## low-cristobalite SiO<sub>2</sub>(101) (single-silanol coverage: 4.9 nm⁻²), band of the O-H stretch of weakly hydrogen-bonded OH bonded to Si and Zn (one mode per cell) at the reacting site before the step Zn-O-H* + HfCl4 → Zn-O-HfCl3* + HCl (earlier: ZnMe2 binds at O-H and loses Me as CH4, then H2O replaces the grafted group's Me with OH, releasing CH4), 1.6 nm² cell
rev-vdW-DF2 results
mean length of the bonds involved in the stretch: 0.982 angstrom